Simulation summary

compound & space group & case & functional & remark & surface energy σ [J/m²] \\
\hline
KAg3Se2 & C2/m & (110) surface, 8.5 Å film & SevenNet-l3i5 (machine-learned potential) & - & 0.1 \\
rhombohedral Mg$_{2}$Hg$_{2}$S$_{3}$Se & R3m & (11-20) slab, 6.3 Å slab & PET-OMAD-S (machine-learned potential) & - & 0.4 \\
tetragonal MoGeSi & I4mm & (110) slab, 6.9 Å slab & LDA & doubtful: it includes the strain energy of another functional's geometry & 2.3 \\
Mg2SnS3 & P-3m1 & (10-10) surface, 6.6 Å film & WC & doubtful: it includes the strain energy of another functional's geometry & 0.7 \\